DFT results

MgNi3C (Pm-3m) was studied in r²SCAN, where its density equals 6.51 g/cm³, its energy above competing phases equals 53 meV/atom, its cohesive energy equals 4.77 eV/atom and its states at Fermi level equals 0.96 per eV per atom.
In3AlP4 (P-43m) was studied in r²SCAN, where its density equals 4.24 g/cm³, its energy above competing phases equals 9 meV/atom and its cohesive energy equals 3.51 eV/atom.
Within r²SCAN, Mo32C15F (P2) (without spin polarization) is found to have a density of 9.03 g/cm³, a cohesive energy of 6.26 eV/atom and a states at Fermi level of 0.542 per eV per atom.
Within r2SCAN+rVV10, Pt3Rh2Se10 (P-3m1) is found to have a density of 8.64 g/cm³, an energy above competing phases of 27 meV/atom, a cohesive energy of 4.25 eV/atom and a states at Fermi level of 0.30 per eV per atom.